Relaxed structures from a DFT study of ClF3 adsorbed on bare Ta(110)

They can include metastable forms and reference structures, such as a clean host or a free molecule. Learned potentials proposed many of the starting structures, and made any amorphous part.

A slab (ClF3Ta64), relaxed in r2SCAN+rVV10 with the first 32 atoms held:
68
Lattice="11.4097 0 0 -3.8032 10.7572 0 0 0 28" pbc="T T F"
Ta 0.951 1.345 5
Ta 3.803 1.345 5
Ta 6.656 1.345 5
Ta 9.508 1.345 5
Ta 0 4.034 5
Ta 2.852 4.034 5
Ta 5.705 4.034 5
Ta 8.557 4.034 5
Ta -0.951 6.723 5
Ta 1.902 6.723 5
Ta 4.754 6.723 5
Ta 7.606 6.723 5
Ta -1.902 9.412 5
Ta 0.951 9.412 5
Ta 3.803 9.412 5
Ta 6.656 9.412 5
Ta 0 0 7.329
Ta 2.852 0 7.329
Ta 5.705 0 7.329
Ta 8.557 0 7.329
Ta -0.951 2.689 7.329
Ta 1.902 2.689 7.329
Ta 4.754 2.689 7.329
Ta 7.606 2.689 7.329
Ta -1.902 5.379 7.329
Ta 0.951 5.379 7.329
Ta 3.803 5.379 7.329
Ta 6.656 5.379 7.329
Ta -2.852 8.068 7.329
Ta 0 8.068 7.329
Ta 2.852 8.068 7.329
Ta 5.705 8.068 7.329
Ta 0.959 1.334 9.634
Ta 3.813 1.339 9.642
Ta -0.002 4.034 9.637
Ta 2.859 4.026 9.633
Ta 5.718 4.026 9.642
Ta 8.572 4.026 9.631
Ta -0.941 6.71 9.646
Ta 7.627 6.706 9.638
Ta -1.887 9.405 9.641
Ta 0.96 9.411 9.644
Ta 6.672 1.332 9.675
Ta 9.518 1.34 9.667
Ta 1.894 6.725 9.662
Ta 4.773 6.714 9.657
Ta 3.813 9.404 9.67
Ta 6.681 9.393 9.651
Ta 1.923 2.66 11.833
Ta 2.866 0.005 11.891
Ta 5.674 0.009 11.931
Ta -0.94 2.688 11.932
Ta 4.724 2.716 11.872
Ta 7.606 2.714 11.909
Ta -1.878 5.328 11.888
Ta 3.885 5.306 11.866
Ta 6.696 5.335 11.902
Ta 0.926 5.383 11.916
Ta -2.797 8.028 11.894
Ta 5.861 7.971 11.894
Ta -0.019 8.112 11.86
Ta 2.79 8.11 11.945
Ta -3.701 10.686 11.882
Ta 4.78 10.718 11.954
F 10.111 0.922 13.279
F 7.191 1.04 13.302
F 2.545 6.285 13.257
Cl 4.445 8.883 13.787

A slab (ClF3Ta64), relaxed in r2SCAN+rVV10 with the first 32 atoms held:
68
Lattice="11.4097 0 0 -3.8032 10.7572 0 0 0 28" pbc="T T F"
Ta 0.951 1.345 5
Ta 3.803 1.345 5
Ta 6.656 1.345 5
Ta 9.508 1.345 5
Ta 0 4.034 5
Ta 2.852 4.034 5
Ta 5.705 4.034 5
Ta 8.557 4.034 5
Ta -0.951 6.723 5
Ta 1.902 6.723 5
Ta 4.754 6.723 5
Ta 7.606 6.723 5
Ta -1.902 9.412 5
Ta 0.951 9.412 5
Ta 3.803 9.412 5
Ta 6.656 9.412 5
Ta 0 0 7.329
Ta 2.852 0 7.329
Ta 5.705 0 7.329
Ta 8.557 0 7.329
Ta -0.951 2.689 7.329
Ta 1.902 2.689 7.329
Ta 4.754 2.689 7.329
Ta 7.606 2.689 7.329
Ta -1.902 5.379 7.329
Ta 0.951 5.379 7.329
Ta 3.803 5.379 7.329
Ta 6.656 5.379 7.329
Ta -2.852 8.068 7.329
Ta 0 8.068 7.329
Ta 2.852 8.068 7.329
Ta 5.705 8.068 7.329
Ta 0.956 1.347 9.639
Ta 3.807 1.334 9.639
Ta 6.646 1.356 9.642
Ta 9.5 1.353 9.625
Ta 0.017 4.031 9.632
Ta 8.551 4.043 9.643
Ta 7.613 6.718 9.625
Ta 3.811 9.405 9.629
Ta 6.651 9.407 9.64
Ta 2.867 4.027 9.672
Ta 5.712 4.031 9.654
Ta -0.937 6.711 9.664
Ta 1.921 6.709 9.66
Ta 4.765 6.71 9.663
Ta -1.893 9.407 9.676
Ta 0.968 9.401 9.682
Ta 8.552 0.002 11.844
Ta 11.334 0.057 11.85
Ta 2.825 0.033 11.917
Ta 5.712 0.017 11.941
Ta 4.778 2.643 11.855
Ta -0.943 2.702 11.852
Ta 1.91 2.67 11.861
Ta 7.631 2.681 11.873
Ta 1.046 5.321 11.89
Ta -1.882 5.374 11.926
Ta 6.718 5.392 11.86
Ta 2.944 8.005 11.893
Ta 5.707 8.068 11.861
Ta 8.482 8.08 11.9
Ta 0.002 8.046 11.957
Ta 3.854 5.338 12.293
F -0.358 6.293 13.29
F -1.478 9.004 13.288
Cl 1.557 9.001 13.788
F 3.845 5.291 14.177

A slab (ClF3Ta64), relaxed in r2SCAN+rVV10 with the first 32 atoms held:
68
Lattice="11.4097 0 0 -3.8032 10.7572 0 0 0 28" pbc="T T F"
Ta 0.951 1.345 5
Ta 3.803 1.345 5
Ta 6.656 1.345 5
Ta 9.508 1.345 5
Ta 0 4.034 5
Ta 2.852 4.034 5
Ta 5.705 4.034 5
Ta 8.557 4.034 5
Ta -0.951 6.723 5
Ta 1.902 6.723 5
Ta 4.754 6.723 5
Ta 7.606 6.723 5
Ta -1.902 9.412 5
Ta 0.951 9.412 5
Ta 3.803 9.412 5
Ta 6.656 9.412 5
Ta 0 0 7.329
Ta 2.852 0 7.329
Ta 5.705 0 7.329
Ta 8.557 0 7.329
Ta -0.951 2.689 7.329
Ta 1.902 2.689 7.329
Ta 4.754 2.689 7.329
Ta 7.606 2.689 7.329
Ta -1.902 5.379 7.329
Ta 0.951 5.379 7.329
Ta 3.803 5.379 7.329
Ta 6.656 5.379 7.329
Ta -2.852 8.068 7.329
Ta 0 8.068 7.329
Ta 2.852 8.068 7.329
Ta 5.705 8.068 7.329
Ta 0.95 1.348 9.633
Ta -0.005 4.032 9.645
Ta 2.842 4.041 9.633
Ta 8.534 4.039 9.628
Ta 5.682 4.051 9.645
Ta -0.947 6.722 9.63
Ta 1.886 6.718 9.632
Ta 4.731 6.744 9.645
Ta -1.891 9.407 9.633
Ta 0.949 9.427 9.644
Ta 6.644 9.414 9.647
Ta 3.785 1.361 9.651
Ta 6.64 1.356 9.695
Ta 9.509 1.362 9.656
Ta 7.602 6.722 9.673
Ta 3.792 9.425 9.689
Ta -1.867 5.325 11.802
Ta -3.734 10.72 11.83
Ta 1.85 2.71 11.887
Ta 10.441 2.67 11.946
Ta 4.651 2.778 11.887
Ta 7.529 2.792 11.938
Ta 0.948 5.369 11.881
Ta 3.736 5.429 11.873
Ta 6.599 5.395 11.928
Ta -2.822 8.058 11.929
Ta -0.009 8.072 11.86
Ta 2.811 8.062 11.938
Ta 5.678 8.084 11.895
Ta 4.879 10.747 11.925
Ta -0.952 10.751 11.863
Ta 5.622 0.048 11.981
F 6.078 1.813 13.274
F 8.886 1.761 13.302
F 7.124 7.095 13.281
Cl 3.369 9.768 13.779

A slab (ClF3Ta64), relaxed in rev-vdW-DF2 with the first 32 atoms held:
68
Lattice="11.4314 0 0 -3.8105 10.7776 0 0 0 28.0532" pbc="T T F"
Ta 0.953 1.348 5.01
Ta 3.81 1.348 5.01
Ta 6.669 1.348 5.01
Ta 9.526 1.348 5.01
Ta 0 4.042 5.01
Ta 2.857 4.042 5.01
Ta 5.716 4.042 5.01
Ta 8.573 4.042 5.01
Ta -0.953 6.736 5.01
Ta 1.906 6.736 5.01
Ta 4.763 6.736 5.01
Ta 7.621 6.736 5.01
Ta -1.906 9.43 5.01
Ta 0.953 9.43 5.01
Ta 3.81 9.43 5.01
Ta 6.669 9.43 5.01
Ta 0 0 7.343
Ta 2.857 0 7.343
Ta 5.716 0 7.343
Ta 8.573 0 7.343
Ta -0.953 2.694 7.343
Ta 1.906 2.694 7.343
Ta 4.763 2.694 7.343
Ta 7.621 2.694 7.343
Ta -1.906 5.389 7.343
Ta 0.953 5.389 7.343
Ta 3.81 5.389 7.343
Ta 6.669 5.389 7.343
Ta -2.857 8.083 7.343
Ta 0 8.083 7.343
Ta 2.857 8.083 7.343
Ta 5.716 8.083 7.343
Ta 2.85 4.047 9.649
Ta 8.554 4.043 9.649
Ta -0.948 6.735 9.649
Ta 1.895 6.728 9.647
Ta 0.953 1.349 9.653
Ta 3.797 1.359 9.671
Ta 6.654 1.357 9.719
Ta 9.529 1.359 9.681
Ta 0 4.037 9.659
Ta 5.699 4.056 9.662
Ta 7.619 6.733 9.696
Ta 4.742 6.754 9.664
Ta -1.892 9.423 9.651
Ta 0.955 9.441 9.66
Ta 3.803 9.442 9.71
Ta 6.657 9.432 9.668
Ta -1.868 5.333 11.825
Ta 1.86 2.714 11.902
Ta 4.667 2.782 11.903
Ta 0.96 5.375 11.895
Ta 3.752 5.433 11.892
Ta 6.63 5.386 11.947
Ta -2.811 8.067 11.949
Ta -0.002 8.088 11.875
Ta 5.697 8.09 11.91
Ta -3.741 10.74 11.855
Ta -0.949 10.768 11.884
Ta 5.636 0.041 12.001
Ta 10.479 2.666 11.96
Ta 7.556 2.785 11.963
Ta 2.833 8.069 11.952
Ta 4.89 10.749 11.956
F 6.082 1.823 13.321
F 7.126 7.12 13.325
F 8.924 1.774 13.352
Cl 3.341 9.782 13.819

A slab (ClF3Ta64), relaxed in vdW-DF2 with the first 32 atoms held:
68
Lattice="11.7143 0 0 -3.9048 11.0444 0 0 0 28.7476" pbc="T T F"
Ta 0.976 1.381 5.134
Ta 3.905 1.381 5.134
Ta 6.834 1.381 5.134
Ta 9.762 1.381 5.134
Ta 0 4.142 5.134
Ta 2.928 4.142 5.134
Ta 5.857 4.142 5.134
Ta 8.786 4.142 5.134
Ta -0.976 6.902 5.134
Ta 1.953 6.902 5.134
Ta 4.881 6.902 5.134
Ta 7.809 6.902 5.134
Ta -1.953 9.663 5.134
Ta 0.976 9.663 5.134
Ta 3.905 9.663 5.134
Ta 6.834 9.663 5.134
Ta 0 0 7.525
Ta 2.928 0 7.525
Ta 5.857 0 7.525
Ta 8.786 0 7.525
Ta -0.976 2.761 7.525
Ta 1.953 2.761 7.525
Ta 4.881 2.761 7.525
Ta 7.809 2.761 7.525
Ta -1.953 5.523 7.525
Ta 0.976 5.523 7.525
Ta 3.905 5.523 7.525
Ta 6.834 5.523 7.525
Ta -2.928 8.283 7.525
Ta 0 8.283 7.525
Ta 2.928 8.283 7.525
Ta 5.857 8.283 7.525
Ta 0.975 1.386 9.889
Ta 3.891 1.392 9.909
Ta 9.764 1.391 9.925
Ta -0.002 4.139 9.898
Ta 2.918 4.147 9.889
Ta 8.764 4.145 9.886
Ta 5.84 4.155 9.903
Ta -0.972 6.904 9.886
Ta 1.942 6.897 9.887
Ta 4.856 6.921 9.897
Ta 7.807 6.901 9.931
Ta -1.939 9.656 9.889
Ta 0.976 9.675 9.899
Ta 6.819 9.667 9.905
Ta 6.818 1.391 9.961
Ta 3.897 9.674 9.957
Ta -1.915 5.464 12.109
Ta -3.835 11.01 12.139
Ta 10.743 2.735 12.246
Ta 1.898 2.781 12.191
Ta 4.762 2.863 12.185
Ta 7.73 2.879 12.249
Ta 0.983 5.51 12.182
Ta 6.792 5.514 12.234
Ta 3.838 5.575 12.179
Ta -2.868 8.269 12.236
Ta -0.01 8.287 12.166
Ta 2.903 8.266 12.247
Ta 5.825 8.292 12.187
Ta -0.975 11.03 12.175
Ta 5.026 10.996 12.246
Ta 5.744 0.049 12.286
F 9.126 1.829 13.65
F 6.222 1.881 13.62
F 7.294 7.317 13.63
Cl 3.363 10.051 14.194
